First-principles data

Compound & Space group & Method & Result \\
\hline
Zr$_3$RuS$_6$ & R$\bar{3}$ & r2SCAN meta-GGA & electric field gradient V$_{zz}$ at Ru 2.04 ×10²¹ V/m²; η of the EFG at Ru 0.00; absolute value of the nuclear quadrupole coupling constant of ruthenium 22.7 MHz; highest ν$_{NQR}$(Ru) 6.80 MHz; electric field gradient V$_{zz}$ at S 5.28 ×10²¹ V/m²; η of the EFG at S 0.54 \\
BaAcSbTe & R3m & r2SCAN+rVV10 & electric field gradient V$_{zz}$ at Sb 2.40 ×10²¹ V/m²; η of the EFG at Sb 0.00; absolute value of the nuclear quadrupole coupling constant of antimony 31.5 MHz; highest ν$_{NQR}$(Sb) 9.46 MHz; electric field gradient V$_{zz}$ at Te -2.19 ×10²¹ V/m²; η of the EFG at Te 0.00 \\
Cs$_2$GaBr$_5$ & I4mm & r2SCAN+rVV10 & electric field gradient V$_{zz}$ at Cs 3.40 ×10²¹ V/m²; η of the EFG at Cs 0.54; absolute value of the nuclear quadrupole coupling constant of cesium 0.282 MHz; highest ν$_{NQR}$(Cs) 0.059 MHz; electric field gradient V$_{zz}$ at Ga 1.83 ×10²¹ V/m²; η of the EFG at Ga 0.00 \\
TlAlI$_4$ & P2$_1$/c & r2SCAN+rVV10 & electric field gradient V$_{zz}$ at Tl -3.11 ×10²¹ V/m²; η of the EFG at Tl 0.84; electric field gradient V$_{zz}$ at Al -0.24 ×10²¹ V/m²; η of the EFG at Al 0.67; absolute value of the nuclear quadrupole coupling constant of aluminum 0.836 MHz; highest ν$_{NQR}$(Al) 0.234 MHz \\
RbLiGa2Br8 & R-3 & r2SCAN+rVV10 & electric field gradient V$_{zz}$ at Rb 0.164 ×10²¹ V/m²; η of the EFG at Rb 0.00; absolute value of the nuclear quadrupole coupling constant of rubidium 0.531 MHz; highest ν$_{NQR}$(Rb) 0.265 MHz; electric field gradient V$_{zz}$ at Li -0.009 ×10²¹ V/m²; η of the EFG at Li 0.00 \\
Ba2MgSbO6 & Fm-3m & r2SCAN meta-GGA & electric field gradient V$_{zz}$ at Ba 0.00 ×10²¹ V/m²; electric field gradient V$_{zz}$ at Mg 0.00 ×10²¹ V/m²; electric field gradient V$_{zz}$ at Sb 0.00 ×10²¹ V/m²; electric field gradient V$_{zz}$ at O 5.94 ×10²¹ V/m²; η of the EFG at O 0.00; absolute value of the nuclear quadrupole coupling constant of oxygen 3.68 MHz \\
Y$_2$RhAgC & P4/mmm & r2SCAN meta-GGA & electric field gradient V$_{zz}$ at C -2.75 ×10²¹ V/m²; η of the EFG at C 0.00 \\
KRaEuWO$_6$ & F$\bar{4}$3m & r2SCAN meta-GGA & electric field gradient V$_{zz}$ at K -0.026 ×10²¹ V/m²; η of the EFG at K 0.00; absolute value of the nuclear quadrupole coupling constant of potassium 0.039 MHz; highest ν$_{NQR}$(K) 0.019 MHz; electric field gradient V$_{zz}$ at Ra -0.59 ×10²¹ V/m²; η of the EFG at Ra 0.00 \\
TlSn$_2$Br$_5$ & I4/mcm & r2SCAN+rVV10 & electric field gradient V$_{zz}$ at Tl 1.49 ×10²¹ V/m²; η of the EFG at Tl 0.00; electric field gradient V$_{zz}$ at Sn 11.5 ×10²¹ V/m²; η of the EFG at Sn 0.69 \\
MgScTiS$_4$ & Imma & r2SCAN meta-GGA & electric field gradient V$_{zz}$ at Mg 0.20 ×10²¹ V/m²; η of the EFG at Mg 0.51; absolute value of the nuclear quadrupole coupling constant of magnesium 0.946 MHz; highest ν$_{NQR}$(Mg) 0.271 MHz; electric field gradient V$_{zz}$ at Sc 0.48 ×10²¹ V/m²; η of the EFG at Sc 0.34 \\
C$_{13}$H$_9$Cl$_2$N$_5$O$_2$S & P$\bar{1}$ & r2SCAN+rVV10 & electric field gradient V$_{zz}$ at S 4.15 ×10²¹ V/m²; η of the EFG at S 0.43; absolute value of the nuclear quadrupole coupling constant of sulfur 6.97 MHz; highest ν$_{NQR}$(S) 3.59 MHz \\
LiAcCd$_2$O$_4$ & Cmcm & r2SCAN meta-GGA & electric field gradient V$_{zz}$ at Li 0.03 ×10²¹ V/m²; η of the EFG at Li 0.46; absolute value of the nuclear quadrupole coupling constant of lithium 0.029 MHz; highest ν$_{NQR}$(Li) 0.015 MHz; electric field gradient V$_{zz}$ at Cd -7.02 ×10²¹ V/m²; η of the EFG at Cd 0.44 \\